Simulation summary

Sn5Ge6C in P3m1 | DFT-r2SCAN | volume: 26 Å³/atom
Li2CdSiTe4 in I-42m, -0.75% uniaxial strain along [001] | B3LYP | theoretical band gap: 2.4 eV